{"compound": "β-quartz GeO2", "method": "GLLB-SC", "mean electron mass [m_e]": 0.42}
{"compound": "ordered K0.75Na0.25NbO3", "space_group": "Im-3m, #229", "system": "under biaxial strain of -2.4% in the (111) plane", "method": "DFT-PBEsol", "remark": "doubtful: the result may have an error that comes from the set-up or the analysis", "mean electron mass [m_e]": 0.37}
{"compound": "Al3Ga2InAs6", "space_group": "P3m1, #156", "system": "under uniaxial strain of +0.8% in the [11-20] direction", "method": "r2SCAN+D3(BJ)", "mean electron mass [m_e]": 0.16}
{"compound": "C6H8As2", "space_group": "P2_1/c, #14", "system": "external pressure of 8 GPa", "method": "HISS+SOC", "mean electron mass [m_e]": 0.63}
{"compound": "K2Se5", "space_group": "C2/m", "system": "at 2 GPa", "method": "DFT (LDA)", "mean electron mass [m_e]": 0.32}
{"compound": "Ag2MgSiTe4", "space_group": "I-42m, #121", "system": "ε = -1.5% along [110], all other strain components zero", "method": "DFT-r2SCAN", "mean electron mass [m_e]": 0.15}
{"compound": "ordered Mg0.4Zn0.6S0.4Se0.6", "space_group": "Imm2, #44", "system": "under biaxial strain of +2% in the (010) plane", "method": "DFT-r2SCAN", "mean electron mass [m_e]": 0.19}
{"compound": "zinc blende CdS", "method": "DFT-r2SCAN", "mean electron mass [m_e]": 0.15, "experiment": "CdS (P63mc): electron mass = 0.2 m_e (at Γ)"}
{"compound": "ScYNa2Te4", "space_group": "P2/m, #10", "method": "vdW-DF-C09", "remark": "doubtful", "mean electron mass [m_e]": 0.52}
{"compound": "WGaBiO6", "space_group": "P312, #149", "method": "DFT-PBEsol", "mean electron mass [m_e]": 0.68}
{"compound": "Mg2SnSiN4", "space_group": "Aem2", "method": "DFT-PBEsol", "mean electron mass [m_e]": 0.24}
{"compound": "C8H7NS2", "space_group": "P21", "method": "r2SCAN+D4", "remark": "doubtful", "mean electron mass [m_e]": 4.20}
{"compound": "CH4", "space_group": "I-43m", "system": "at 0.5 GPa", "method": "vdW-DF", "mean electron mass [m_e]": 0.66}
{"compound": "C7H6ClNO2", "space_group": "P-1, #2", "system": "external pressure of 3 GPa", "method": "DFT (LDA)", "remark": "doubtful", "mean electron mass [m_e]": 4.27}
{"compound": "MgSc2SnO6", "space_group": "P-3m1", "method": "MS2", "mean electron mass [m_e]": 0.53}
{"compound": "B7N4P3", "space_group": "I-4m2, #119", "system": "ε = +3% along [100], all other strain components zero", "method": "DFT-PBEsol", "mean electron mass [m_e]": 0.32}